Simulation summary

At the r²SCAN+rVV10 level, GeSi3 [P-4m2, no. 115] shows a net magnetization of 0.0 Bohr magnetons per atom.
At the the study of a defect (r²SCAN+rVV10, against HSE06's band edges) level, Si_{P} in Al3GaIn4P8 [P1, no. 1] shows a defect formation energy (DFE) with EF at the center of the band gap, under defect-favoring growth conditions of 1.01 eV.